First-principles data

compound	symmetry	case	functional	remark	electron effective mass m* [m_e]
Li<sub>3</sub>Sc<sub>3</sub>Pd<sub>2</sub>PtSi<sub>3</sub>	Imm2, orthorhombic	-	AM05	-	1.02
Pb<sub>4</sub>ZnS<sub>5</sub>	I4, tetragonal	-	LAK	doubtful: the cell isn't fully relaxed	0.35
ordered InSe<sub>0.5</sub>S<sub>0.5</sub>	P-6m2, hexagonal	-	LDA	-	0.09
CsCuF<sub>6</sub>	R-3, rhombohedral	+0.5% biaxial strain in the (10-10) plane	r2SCAN+SOC	-	3.83